First-principles data

At the WC level, ZrTiAl6 (space group P4/nmm) (2 + 2 superlattice) (remark: doubtful: it includes the strain energy of another functional's geometry) shows a formation energy per atom of -0.45 eV atom⁻¹.
At the r²SCAN level, TaMoCoRh (space group Pmmm) shows a cell volume per atom of 14.2 A^3/atom.
At the PBEsol level, Cu3Ag3Al2 (space group P21/m) (2 + 2 superlattice) shows a compression modulus of 132 GPa.
According to SevenNet-l3i5 (machine-learned potential), As2LaO2YZn2 (space group P2_1/m) (2 + 2 superlattice) has a VRH shear modulus G of 18.97 GPa, a Young's modulus E in the Hill approximation of 51.20 GPa, a ν_VRH of 0.349, a longitudinal wave velocity of the polycrystalline aggregate of 3.686 km s⁻¹, a polycrystalline transverse sound velocity of 1.774 km s⁻¹ and a Debye temperature from elastic constants of 224.1 K.
At the rVV10 level, a sheet of SiS2 (silicon disulfide) shows a conduction band minimum below the vacuum level of 5.26 eV.
At the LDA level, AlNbO4 (aluminum niobate) (space group Fd-3m) (remark: doubtful: it includes the strain energy of another functional's geometry) shows a formation energy per atom of -3.00 eV atom⁻¹.
At the MACE-MPA-0 (machine-learned potential) level, ordered AgAl0.5Ga0.5O2 (space group P-3m1) (1 + 1 superlattice) shows a formation energy per atom of -1.73 eV atom⁻¹.
According to SCAN+rVV10, CGaV2 (space group P6_3/mmc) has an electronic density of states near the Fermi level (within about 0.4 eV) of 0.565 states/eV per atom.
At the HSE06 level, CoFeMgNb (space group P4/mmm) (2 + 2 superlattice) shows a formation energy per atom of 0.34 eV atom⁻¹.
According to r²SCAN, ordered Ta0.5Nb0.5VCr (space group Imm2) (1 + 1 superlattice) has a density of 9.260 g/cc, a mean NN distance of 2.603 angstrom, an a-axis length of 4.902 angstrom, a lattice parameter b of 5.027 angstrom, a cell length c of 6.981 angstrom and an average bond length from Cr to its 6 closest atoms of 2.467 angstrom.
According to MGGAC, HgCdSe2 (space group I-42d) has an effective mass of electrons of 0.09 m0.
According to HSE12s+SOC, Ir4CoPtNi2 (space group P-4m2) (2 + 2 superlattice) has a calculated band gap Eg of 0.00 eV.
At the HSE06 level, cassiterite (tin dioxide) (remark: doubtful: two programs disagree under PBEsol) shows a calculated band gap Eg of 2.90 eV. Experiment gives it a band gap of 3.6 eV (n-type).
According to HSE06, ordered CsTe0.5Se0.5S2 (space group P1) has a formation energy per atom of -0.56 eV atom⁻¹.
At the HSE06 level, CeIrSi (space group I4_1md) shows an electronic density of states near the Fermi level (within about 0.4 eV) of 0.699 states/eV per atom.
At the r2SCAN+rVV10 level, CsCl-type InRh (space group Pm-3m) shows a calculated band gap Eg of 0.00 eV.